formula & symmetry & method & average electron effective mass [m0] \\
\hline
BaHfO$_{8}$P$_{2}$ & P$\bar{3}$m1 & LDA+U & 0.64 \\
Al$_{2}$BrCuSe$_{3}$ & Cm & LDA+U & 0.18 \\
S$_{2}$Se$_{4}$Zr$_{3}$ & P3m1 & revTPSS & 0.52 \\
SiBiTe3 & R-3 & r2SCAN+D3(BJ) & 0.15 \\
sodium lithium tin oxide Na$_{2}$Li$_{2}$SnO$_{4}$ & C2/m & TASK & 0.51 \\
calcium zirconium selenide Ca$_{6}$ZrSe$_{8}$ & Fm$\bar{3}$m & DFT-r2SCAN & 0.68 \\
Al4Se5S & P1 & SOGGA & 0.20 \\
Al$_{2}$As$_{2}$InSb & P3m1 & PBEsol+D3 & 0.06 \\